DFT results

| Formula | Symmetry | Case | Functional | Remark | Result |
|---|---|---|---|---|---|
| Al3Ni | Pnma | stoichiometric crystal | RPBE + transition-state theory with r2SCAN vibrations | the same calculation in r2SCAN missed its lab check on diffusion in compounds; leaves out a mechanism that could be faster; a lower path may exist | Arrhenius activation energy of the b-axis net-transport diffusion coefficient (not the tracer one) of Ni at 300 °C 1.82 eV; log10 D_Ni (cm²/s) at 100 °C, ∥ b, net transport, not tracer -26.0; log10 D_Ni (cm²/s) at 300 °C, ∥ b, net transport, not tracer -17.4; log10 D_Ni (cm²/s) at 400 °C, ∥ b, net transport, not tracer -15.0 |
| rutile TiO2 with 1 Ca for Ti and 2 interstitial H in 16 formula units | - | lowest arrangement found, stress-free, space group P1, the ideal rutile cell's axes a ≤ b, single domain at 0 K and fixed strain | DFT (PBEsol) | the same calculation in r2SCAN+rVV10 missed its lab check; the rutile cell can't hold a distortion that may lower it; undoped rutile TiO2 comes out much too soft | smallest principal component of the static permittivity tensor 99.5; intermediate principal static dielectric constant 129; static relative permittivity ε_r (maximum principal value) 198 |
| indium zinc oxide (amorphous, 1 In per 1 Zn) | - | In atom (bonded to 5 O and 1 H; to 6 O without the defect; 1.95 Å from the defect) at an O vacancy holding one H (charge -1; as H on metal; the missing O was bonded to 3 In and 1 Zn; nearest metals In at 1.7 Å, In at 2.3 Å, In at 2.5 Å, In at 2.5 Å and Zn at 3.5 Å) | DFT (r2SCAN) | not checked against measurements; a learned potential made the glass; it may ionize in a larger cell; metals trap two of the electrons, and in HSE06 such forms are almost never as stable as charge +1; without the cell's charged background, about 0.2 eV higher per unit of positive charge; with the core hole its sign may differ | initial-state contribution to the In 1s binding energy shift from the average over In atoms in the defect-free film -0.19 eV; In 1s BE shift (initial state only, same atom, defective minus pristine) 0.25 eV |
| plasma-free ALD of Mo metal on Mo(110) by successive pulses of Mo(C6H6)(CO)3, O2 and CH3OH | - | doses: 10 Pa for 2 s then 100 Pa for 10 s then 100 Pa for 10 s, with 5 s purges | a mean-field microkinetic model on r2SCAN+rVV10//rev-vdW-DF2 (worse than guessing on published processes) | this model missed its lab check; the model has no sink for the precursor's carbon, so any that stays limits growth; saturation is unsure, as dense layers rebuild the surface; self-limited growth, with solid MoO2 favoured; the precursor alone deposits more if its residues can form a compound | net Mo deposition per ALD cycle at 300 °C 0.16 atoms/nm² |
| dissociative ionization of gaseous SiH3(NC4H8) to SiH3⁺ + NC4H8 + 2e⁻ by electron impact | - | ligand: pyrrolidino | PBE0-D3(BJ)//ωB97X-D3(BJ) | not checked against measurements | E_th (thermochemical, 0 K) 11.78 eV |
| Dy-doped tetragonal (P42/nmc) HfO2 with Dy on 12.5% of cation sites and compensating vacancies on 3.12% of O sites | - | stress-free, one quasi-random Hf28Dy4O62 cell | DFT (PBEsol) | the same calculation in r2SCAN+rVV10 missed its lab check; the tetragonal cell is distorted, and is tetragonal only on average; the cell is held, and may deform if free | ⟨ε^S⟩, static relative permittivity 30.8; lowest principal static κ at fixed strain 28.1; intermediate principal clamped static permittivity ε^S 31.2; largest principal static dielectric constant at fixed strain 33.0 |
| reaction CoCp2(g) + AlH(CH3)2(g) → CoAl(s) + 4 CH3CCH(g) + 1/2 H2(g) | - | - | ωB97M(2) with measured sublimation enthalpies and rev-vdW-DF2's formation energy of the solid | the same calculation in ωB97M-V missed its lab check | reaction enthalpy ΔH at T = 298 K 4.77 eV |
| Mo/Cu(2 ML)/Rh(111) (single adatom, pseudomorphic film) | - | - | transition-state theory on r2SCAN+rVV10 with PBEsol's prefactor | not checked against measurements; the adatom is metastable, as it's lower once it enters or rearranges the surface; the program warned about an electronic state; functionals disagree on its spin; the slab's magnetism may be an artefact; the added element's arrangement is assumed; only a scale, as the barrier is under 3 kT | k_hop per path along the easiest direction (T = 25 °C) 4.9e+12 s⁻¹; k_hop per path along the easiest direction (T = 100 °C) 5.2e+12 s⁻¹; k_hop per path along the easiest direction (T = 250 °C) 5.7e+12 s⁻¹; k_hop per path along the easiest direction (T = 400 °C) 6e+12 s⁻¹ |
| In-Ga-Zn oxide (amorphous, 1:1:4 metal atomic ratio) | - | 11 O atoms (those within 4 Å of the defect) at an O vacancy (charge +2; the missing O was bonded to 1 Ga and 3 Zn; nearest metals Zn at 1.8 Å, Zn at 2.3 Å, Zn at 2.3 Å, Ga at 2.3 Å and Ga at 3.2 Å) | DFT (r2SCAN) | not checked against measurements; a learned potential made the glass; includes a lasting rearrangement of the glass; without the cell's charged background, about 0.2 eV higher per unit of positive charge | initial-state ⟨E_B(defect) − E_B(no defect)⟩ for the O 1s level of the same atoms 0.00 eV |
| Ga dangling bond (backed by three N) with added Cl near the interface of SiO2 on the polar faces of GaN | - | 0.7 Å into the GaN from interface 1, the Ga face, (0001), of GaN against SiO2 | hybrid DFT (HSE06) | one site in one model; the passivant also bonds to other atoms; this method missed its lab check | Fermi-contact term A_iso for Cl-35, atom of highest spin density, q = +1 28.0 MHz |
| polar Pca2₁ phase of ZrO2 with 3.12 cat.% Mg and compensating vacancies on 1.56% of O sites | - | (111) film at -1% biaxial strain, one quasi-random Zr31MgO63 cell, lowest unconstrained path found for polarization reversal in 32 formula units | r2SCAN+rVV10 | not checked against measurements | ferroelectric switching barrier 26.3 meV per formula unit |
| bare Ru(0001) | - | 1,3-dimethylimidazol-2-ylidene adsorbed, 1.01 nm² cell | transition-state theory on r2SCAN+rVV10 | - | activation energy for molecular desorption from the Arrhenius equation at 250 °C 3.12 eV; log10 of the desorption prefactor of the molecularly adsorbed species in s⁻¹ at 250 °C 19.6; log10[k_des,mol (s⁻¹)] at 150 °C -17.5; log10[k_des,mol (s⁻¹)] at 250 °C -10.4; log10[k_des,mol (s⁻¹)] at 350 °C -5.6; log10[k_des,mol (s⁻¹)] at 450 °C -2.2 |
| amorphous In-Ga-Zn oxide (In:Ga:Zn = 1:1:2) | - | O atom (bonded to 1 In, 1 Ga and 1 Zn; 3.16 Å from the defect) at interstitial H (charge -1; as a hydroxyl; nearest metals In at 2.5 Å, In at 2.6 Å, In at 2.8 Å, Zn at 2.8 Å and Ga at 3.0 Å) | LAK on r2SCAN geometries | such values missed their lab check; a learned potential made the glass; metals trap two of the electrons, and in HSE06 such forms are almost never as stable as charge +1; includes a lasting rearrangement of the glass | ¹⁷O NMR quadrupolar coupling parameter C_Q 4.56 MHz |
| zinc-blende GaP | F-43m | O on P's site, net spin 1 μB at charge 0 and 0 μB at charge -1 | HISS | one vibration describes it poorly; from an extrapolated curve; such barriers missed their lab check, and real ones can be far lower | classical thermal barrier for hole capture from the 1D configuration-coordinate model, starting charge state -1 0.16 eV |
| protolytic elimination of HCl from HfCl4 + CH3OH to form Hf(CH3O)Cl3 in the gas phase | - | - | ωB97M-V//ωB97X-D3(BJ) | this method missed its lab check on transition metals' reaction enthalpies | 298 K reaction enthalpy -7.0 kJ/mol; ΔG_r at 1 bar and 100 °C -5.6 kJ/mol; ΔG_r at 1 bar and 200 °C -4.6 kJ/mol; ΔG_r at 1 bar and 300 °C -3.6 kJ/mol; ΔG_r at 1 bar and 400 °C -2.6 kJ/mol |
| α-cristobalite SiO2(101) with 4.9 single silanols per nm² | - | etch step (*O)3SiF + HCl(g) + H2O(g) → (*O)2SiClF + *OH + H2O(g) (HCl breaking the Si-O back bond, with H2O as the proton's relay), 1.63 nm² cell | r2SCAN+rVV10 | not checked against measurements | pre-reaction coadsorption energy of the two molecules (negative values indicate binding) -0.90 eV; overall reaction energy (isolated reactants to isolated products) 0.81 eV; reaction energy E_rxn (separated reactants to separated products, best of the sites sampled) 0.08 eV; ΔE (separated reactants → adsorbed products) 0.20 eV |
| TS1 (WO2(OH)-OWO2OH + NH3, W–O cleavage, WO3 cluster model, aq.) | - | 3 further explicit waters, etchant at 1 mol/L, a path on which the metal first binds the new group; at this point: W-N forms and H transfer | B3LYP-D4/C-PCM | - | r(W–O_leaving) 1.874 angstrom; magnitude of the imaginary frequency ν‡ 207 cm⁻¹; W-N distance (forming bond) 3.067 angstrom; attack angle relative to the bond to the leaving group 76 deg |
| gas-phase reaction MoO2Br2 + Si(OH)(OSiH3)3 → MoO(OSi(OSiH3)3)(OH)Br2 | - | second reactant: a molecular model of a lone silanol; surface modeled: silica | r2SCAN-D4//ωB97X-D3(BJ) | not checked against measurements | 298 K reaction enthalpy -32.4 kJ/mol |
| polar orthorhombic (Pca21) Hf0.5Zr0.5O2 with In on 6.25% of the cation sites and Ta on 6.25% of the cation sites | - | stress-free, one quasi-random Hf14Zr14In2Ta2O64 cell, uniform polarization reversal with oxygen crossing the cation planes, through Pbcm | DFT (r2SCAN) | the same calculation in r2SCAN+rVV10 missed its lab check; real films switch at far lower fields | intrinsic E_c from the steepest slope of the path (forward) 16.6 MV/cm; ideal coercive field from the steepest point of the switching energy profile, backward 16.3 MV/cm |
| H-covered 4H-SiC(11-20) | - | reaction CH3(g) + H* → CH4(g) (abstraction by a radical) at a surface Si atom, 1.07 nm² cell | HSE06-D3(BJ)//r2SCAN+rVV10 | r2SCAN+rVV10 missed its lab check on barriers | barrier height referenced to the adsorbed state 0.18 eV; relative energy of the transition state (zero = separated reactants) 0.01 eV; ΔE‡_rev (adsorbed products) 0.99 eV; overall energy barrier including desorption (largest rise from any state to a later one) 0.18 eV |
| gaseous SbH2(iPr) | - | name: dihydrido(isopropyl)antimony | ωB97M-V without VV10//ωB97X-D3(BJ) | - | net dipole moment 0.96 D |
| amorphous InGaZnO4 with a low mass density of 5.53 g cm⁻³ | - | O atom (of a hydroxyl; neighbours Zn at 1.87 Å (which has 4 O), Zn at 1.93 Å (4 O); H at 0.989 Å; 0.99 Å from the defect) at interstitial H (charge +1; as a hydroxyl; nearest metals Zn at 2.4 Å, Zn at 2.5 Å, Zn at 2.7 Å, In at 3.1 Å and Ga at 3.4 Å) | LAK ΔSCF on r2SCAN geometries | a learned potential made the glass; includes a lasting rearrangement of the glass; without the cell's charged background, about 0.2 eV higher per unit of positive charge | O 1s core-level binding energy shift relative to the O average in the defect-free film 0.71 eV |
| O on Sb's site in free-standing monolayer antimonene (buckled honeycomb) | - | - | r2SCAN+rVV10 with spin–orbit coupling | such values missed their lab check | transition level ε(1+/0) measured from the VBM -0.39 eV; transition level ε(1+/0) measured down from the CBM 1.62 eV; position of the +1/0 defect transition level relative to E_vac -5.19 eV; transition level ε(0/1−) measured from the VBM 0.86 eV; transition level ε(0/1−) measured down from the CBM 0.37 eV; position of the 0/-1 defect transition level relative to E_vac -3.94 eV |
| missing O atom near the interface of Al2O3 on In0.5Ga0.5As(001) terminated by cations | - | 0.8 Å into the amorphous Al2O3 from interface 2, the lower cation-terminated (001) face of In0.5Ga0.5As against Al2O3, at a site bonded to 1 Al + 1 Ga + 1 In | DFT (r2SCAN) | one site in one model; includes a wider rearrangement of the stack; a lower structure may be missing; the same calculation in HSE06 missed its lab check | spacing of the (q/q−1) and (q+1/q) charge transition levels, U_eff = ε(q/q−1) − ε(q+1/q), at q = +1 -0.47 eV |